First-principles data

We ran HSE on CmPt₂ in #227 and found that its density of states within about 0.2 eV of the Fermi level is 0.331 states/eV per atom, its spin polarisation near the Fermi level is 26.07 % and its largest spin moment on one atom is 6.956 μB. When CuAgHgSnSe2Te2 in C2 (+1.6% biaxial strain in the (010) plane, other dimensions held) is calculated with r²SCAN+D3(BJ)+SOC, the density of states within about 0.2 eV of the Fermi level is 0.069 states/eV per atom. We ran r²SCAN+rVV10 on Li₄In₃Ga in #123 (remark: doubtful) and found that its density of states within about 0.2 eV of the Fermi level is 0.265 states/eV per atom. When fluorite-type PtAl₂ (+1.12% shear deformation between [001] and [110]) is calculated with mBEEF, the density of states within about 0.2 eV of the Fermi level is 0.377 states/eV per atom, the mean Fermi velocity is 10.32 10⁵ m/s, the energy relative to the unstrained cell is 0.401 meV/atom and the shear stress is 0.665 GPa.